Simulation summary

crystal	symmetry	system	method	remark	formation energy [eV]
GaIr3La2	R-3m	neutral vacancy on the Ir sublattice (VIr), 24-atom cell, from the pure elements	DFT (PBEsol)	-	1.80
Al2Ga2As3Sb	Cmm2	neutral vacancy on the As sublattice (VAs) (site 1 of 2), 32-atom cell, from the pure elements	DFT (PBEsol)	-	2.94
Na2CS3	C2/c	neutral S on the C site (SC), 36-atom cell, from the pure elements	DFT (PBEsol)	-	-0.33
AlGaInP3	Pm	neutral In on the Al site (InAl) (site 2 of 2), 24-atom cell, from the pure elements	vdW-DF3-opt1	doubtful: it includes the strain energy of another functional's geometry	0.96